We ran SevenNet-l3i5 (machine-learned potential) on ordered WS$_{1.5}$Se$_{0.5}$ (P$\bar{6}$m2, hexagonal) (ordered P$\bar{6}$m2 structure with 20% unlike-atom pairs) (remark: doubtful: it includes the strain energy of another functional's geometry) and found that its relative energy vs. the P$\bar{3}$m1 ordering with 20% heteroatomic pairs is -0.751 meV atom⁻¹.